Simulation summary

atomic H adsorbed on Al-terminated γ-TiAl(110) precovered with 13.9 N per nm², lateral cell area: 1.37 nm² / rev-vdW-DF2 (remark: the surface itself rearranges; the layer has a lower arrangement that the search missed; may include a further rebuilding of the surface) / shortest bond from adsorbate H to surface Al 1.76 Å
SiH2I2 adsorbed on Co/Si-terminated CoSi(100) precovered with 2.6 acac per nm², 1.56 nm² cell, acac: acetylacetonate / r²SCAN+rVV10//rev-vdW-DF2 (remark: the same calculation in rev-vdW-DF2 missed its lab check on clean surfaces; it may split as it lands; an adsorbate has partly split; an adsorbed state may be short-lived; the slab's lower magnetic state isn't used; the clean surface's cell may differ in width) / change in adsorption energy from the clean surface (positive if weaker) 1.54 eV
indium gallium zinc oxide in P2/m, vacancy–Si defect pair (V_In–Si_Ga), ordered cation arrangement, at the In site with 6 O nearest neighbours, mean distance 2.19 Å, net magnetization 1 μB in charge state -1 and 0 μB in charge state -2 / DD-r²SCAN + one-dimensional multiphonon theory with HSE06 coupling (remark: such values missed their lab check badly, and real capture can be far faster) / direct multiphonon capture cross-section at 300 K (electron capture at charge -1) 8.3e-19 cm²
a parallel bilayer of H-WTe2 in AbA BcB stacking, sites lettered from the bottom, anions in capitals / optB86b-vdW (remark: not checked against measurements; sensitive to the choice of valence shells) / interlayer spacing between the facing atomic planes 3.471 Å
α-cristobalite SiO2(101) with 4.9 single silanols per nm², reaction O-H* + Si2Cl6 + H2O → O-Si(SiCl3)Cl2* + HCl + H2O (first ligand exchange; SiCl3 = trichlorosilyl), 1.63 nm² cell / HSE06-D3(BJ)//r²SCAN+rVV10 (remark: not checked against measurements) / co-adsorption energy of both molecules before reaction (negative if bound) -1.46 eV / reaction energy (from the separated reactants to the separated products) -0.66 eV / reaction energy (from the separated reactants to the separated products, at the best site found) -0.76 eV / reaction energy (from the separated reactants to the adsorbed products, before desorption) -1.61 eV / desorption energy of both gaseous products 0.95 eV
amorphous InZnO_x (In/Zn = 5/1), O atom (bonded to 3 In; 3.53 Å from the defect) at interstitial H (charge +1; as a hydroxyl; nearest metals Zn at 2.5 Å, In at 2.6 Å, In at 2.7 Å, In at 2.9 Å and In at 3.1 Å) / HSE06 on r²SCAN geometries (remark: such values missed their lab check; a learned potential made the glass) / quadrupole coupling C_Q of ¹⁷O 3.39 MHz
Si cluster model SiH(SiH3)2-H undergoing Si-H oxidation by aqueous HO2⁻, 4 additional explicit water molecules, 1 M etchant, stepwise oxidation / ωB97M-V/SMD//B3LYP-D4 (remark: this method missed its lab check) / electronic energy of the reactant complex relative to the separated reactants -23.1 kJ/mol / electronic energy of the first transition state relative to the separated reactants (Si-O forms) -21.1 kJ/mol / electronic energy of the intermediate relative to the separated reactants (adduct) -32.6 kJ/mol / electronic energy of the second transition state relative to the separated reactants (H-O forms, Si-H breaks and O-O breaks) 35.0 kJ/mol / electronic energy of the product complex relative to the separated reactants -464.6 kJ/mol
TiAlN2 in I41/amd, Ir migration by the interstitial mechanism, an ordered alloy / RPBE on r²SCAN geometries (remark: not checked against measurements) / migration barrier (along [100]) 1.98 eV / migration barrier (in all three dimensions) 2.15 eV / solution energy at the highest saddle (against bulk Ir) 10.57 eV
HfO2(-111) (monoclinic, clean surface), band of the antisymmetric Mo-F stretch of F bonded to Hf and Mo (one mode per cell) at the reacting site after the step MoF6 → MoF5* + F*, A_cell = 1.3 nm² / r²SCAN+rVV10 (remark: other bonds also changed, which the equation doesn't show; the product may have lower forms; less sure, as it couples to atoms that were held) / share of the named motion in the band 57 %
the gas-phase ligand exchange YCl3 + Al(C2H5)3 → Y(C2H5)Cl2 + Al(C2H5)2Cl / ωB97X-D3(BJ) / Y-C distance (new bond in the first product) 2.28 Å / Y-C Mayer bond order (new bond in the first product) 0.93 / Hirshfeld charge on the Y in the first product 0.78 e / Al-Cl distance (new bond in the second product) 2.11 Å / Al-Cl Mayer bond order (new bond in the second product) 1.14 / Hirshfeld charge on the Al in the second product 0.56 e
wurtzite GaN with 2.08% of the anions replaced by P, free of stress, Ga48PN47 per cell, coherent 180° polarization switching through the hexagonal layered form / DFT-LDA (remark: the same calculation in r2SCAN+rVV10 missed its lab check; real films switch at far lower fields) / intrinsic coercive field from the path's steepest slope (forward) 39.9 MV/cm / intrinsic coercive field from the path's steepest slope (backward) 39.8 MV/cm
the reaction Rh(CH2CHCH2)(CO)2* → Rh(CH2CHCH)(CO)2* + H* on Si-terminated MnP-type RhSi(011) (axes b < a < c) precovered with 7.6 I per nm², 1.58 nm² cell / harmonic transition-state theory on rev-vdW-DF2 (remark: this method missed its lab check on clean surfaces' barriers; the layer rearranges into a higher form than its reference, and a lower one may exist; only an estimate, as no saddle converged; may be too fast, as any rise to the separated fragments isn't counted) / log10 of the reaction probability per collision from the gas (300 °C, if the layer doesn't block it) -25.3
H/Si(110) (H-capped everywhere but the reacting site), band of the Ge-Si stretch of SiH bonded to two Cl and Ge (one mode per cell) at the reacting site after the step SiHCl3(g) → SiHCl2* + Cl* (at two bonded surface atoms (bare Ge and bare Ge)), A_cell = 1.3 nm² / DFT (PBEsol) (remark: the product may have lower forms) / mean length of the stretching bonds 2.404 Å
ruthenium monoaluminide in Pm-3m, stretched along [210], otherwise unconstrained / RPBE (remark: not checked against measurements; in r2SCAN an instability sets in before the peak) / engineering tensile strain at the peak stress 18.1 %
4H-SiC in P63mc, Hg on Si's site, 4H polytype, charge 0, spin 1, on the hexagonal site of Si, about Cs symmetry, nucleus: Si with 4 C at 1.86 to 1.89 Å, 3.8 Å from the atom with the most spin, mean of 2 alike / HSE06 hybrid DFT (remark: rough, as it's sensitive to the k-mesh; the isotropic part lacks core polarization) / principal ²⁹Si hyperfine value (smallest in size) 11.0 MHz / principal ²⁹Si hyperfine value (middle in size) 12.8 MHz / principal ²⁹Si hyperfine value (largest in size) 13.2 MHz
SnF4(001) surface, reaction Sn* + 4 F* + 4 CH3OH(g) → Sn vacancy + Sn(OCH3)4(g) + 4 HF(g) at a top Sn atom (originally bonded to 6 F), A = 1.65 nm² per surface cell / rev-vdW-DF2//r²SCAN+rVV10 (remark: r2SCAN+rVV10 missed its lab check on which materials etch) / overall reaction energy per atom removed 4.38 eV